DFT results

* Sn3GeSi2 (C222): PET-OMat-S (machine-learned potential) K0 48 GPa
* simple cubic Sb: rev-vdW-DF2 K0 51 GPa [lab value: Sb (R-3m): bulk modulus = 42 GPa (298 K)]